DFT results

AsInNY (space group P3m1) by r²SCAN -> volume per atom 23 A^3/atom
HfNNb (space group P4/nmm) by GGA-PBEsol (remark: without LO-TO splitting) -> top zone-centre optical mode 549 cm-1